O2/α-quartz SiO2(0001) (9.7 F nm⁻²), not dissociated, surface concentration 0.70E14 cm-2; RPBE-D3//r2SCAN+rVV10 (remark: not checked against measurements); adsorbate binding energy E_b (more negative = stronger binding): -0.08 eV
adsorption structure of SiH3Cl on bare, non-hydroxylated m-ZrO2(-111), not dissociated, surface concentration 0.75E14 cm-2; r2SCAN+rVV10 (remark: not checked against measurements; at best metastable, as a reacted form is lower in r2SCAN+rVV10); adsorbate binding energy E_b (more negative = stronger binding): -1.07 eV
NF3 adsorbed on fluorinated rutile SnO2(110), with 4.7 terminal F and 4.7 bridging F per nm², coverage 0.78 per nm², intact; r2SCAN+rVV10 (remark: not checked against measurements; depends on the slab's thickness); adsorbate binding energy E_b (more negative = stronger binding): -0.26 eV
atomic I on mixed-terminated (Co/Si) CoSi(100) precovered with 3.4 CH2CHCH2 species per nm², A = 1.17 nm²; r2SCAN+rVV10//rev-vdW-DF2 (remark: the same calculation in rev-vdW-DF2 missed its lab check on clean surfaces; the slab's lower magnetic state isn't used); adsorption energy ΔE_ads (exothermic negative): -2.83 eV; ΔΔE_ads vs. clean surface (positive = weaker binding): -0.04 eV
ZnEt2 adsorbed on amorphous Ta2O5 with 4.7 OH per nm², not dissociated, surface concentration 0.79E14 cm-2; RPBE-D3//r2SCAN+rVV10 (remark: not checked against measurements; one small patch, and a learned potential made the glass; the surface is metastable, as it has a lower form); adsorbate binding energy E_b (more negative = stronger binding): -0.88 eV
O2 on the cymene-covered Ru(10-15) surface (0.6 cymene nm⁻²), 1.69 nm² cell, cymene: p-cymene; optB88-vdW//rev-vdW-DF2 (remark: the same calculation in rev-vdW-DF2 missed its lab check on clean surfaces; an adsorbed state may be short-lived; it may split as it lands; the search may have missed a lower arrangement of the layer); adsorption energy ΔE_ads (exothermic negative): -3.03 eV
OH adsorbed on fluorinated MgO(111), with 13.1 bridging F per nm², coverage 1.09 per nm², intact; RPBE-D3//r2SCAN+rVV10 (remark: not checked against measurements); adsorbate binding energy E_b (more negative = stronger binding): -0.13 eV
SiH3CH3 adsorbed on Si-terminated PtSi(011) (axes b < a < c) precovered with 7.6 F per nm², A = 1.58 nm²; optB88-vdW//rev-vdW-DF2 (remark: the same calculation in rev-vdW-DF2 missed its lab check on clean surfaces; the surface itself rearranges; the layer rearranges into a lower form than its reference; it may split as it lands; the layer has a lower arrangement that the search missed; may include a further rebuilding of the surface); adsorption energy ΔE_ads (exothermic negative): -0.56 eV
HCOOH adsorbed on the (111) face of rhodium with an existing adlayer of 1.9 EtCp/nm², A = 1.57 nm²; r2SCAN+rVV10//rev-vdW-DF2 (remark: the same calculation in rev-vdW-DF2 missed its lab check on clean surfaces; the slab's lower magnetic state isn't used); adsorption energy ΔE_ads (exothermic negative): -0.83 eV
EtOH adsorbed on Pt(111), with a quarter layer of O in fcc hollows (2×2), not dissociated, surface concentration 0.94E14 cm-2; vdW-DF2 (remark: not checked against measurements); adsorbate binding energy E_b (more negative = stronger binding): -0.58 eV
adsorption structure of PCl3 on bare, non-hydroxylated m-HfO2(-111), not dissociated, surface concentration 0.76E14 cm-2; ωB97M-V//r2SCAN+rVV10 (remark: not checked against measurements; at best metastable, as a reacted form is lower in r2SCAN+rVV10); adsorbate binding energy E_b (more negative = stronger binding): -1.12 eV
C2H4 adsorbate on a clean GaN(10-10) substrate, not dissociated, surface concentration 1.01E14 cm-2; r2SCAN+rVV10 (remark: not checked against measurements); adsorbate binding energy E_b (more negative = stronger binding): -1.76 eV